## W5Mo7 (P2/m, No. 10), neutral W vacancy (V_W) (site 3 of 4), 24-atom cell, W-rich
vdW-DF-cx results
remark: doubtful: it includes the strain energy of another functional's geometry
formation energy: 3.4 eV

## Sr2CaWN4 (Pmn2_1, No. 31), Nb at the W position (Nb_W), 1 in 4
DD-RSH-CAM results
theoretical maximum bandgap in the neighbourhood of the Fermi energy: 1.884 eV
theoretical HOMO-LUMO energy gap ΔEHL: 1.827 eV
net spin magnetic moment per cell: 1 μ_B
maximum site-projected spin moment: 0.555 μ_B

## Ag3AuSn2Ti2Te8 (C2, No. 5)
GGA-PBEsol results
cell volume per atom: 32 Å³/atom

## MgHfN2 (R-3m, No. 166)
PET-OMat-S (machine-learned potential) results
bulk modulus K: 179 GPa

## Rb2GeCl4Br2 (I4/mmm, No. 139), Te at the Cl position (Te_Cl), 1 in 16
PET-OMat-S (machine-learned potential) results
substitution energy: 2.7 eV

## MgAg2Cu (100) surface (I-4m2, No. 119), 9.8 Å film
GGA-PBEsol results
surface energy: 1.2 J/m2

## Ti2C (100) surface (Pnma, No. 62), 5.0 Å film
r²SCAN+D3(BJ)-ATM results
work function Φ: 2.8 eV

## Ba2Au2SnAs (P-6m2, No. 187)
r²SCAN results
electronic DOS in a window of about ±0.2 eV centered on the Fermi energy: 0.498 states/eV per atom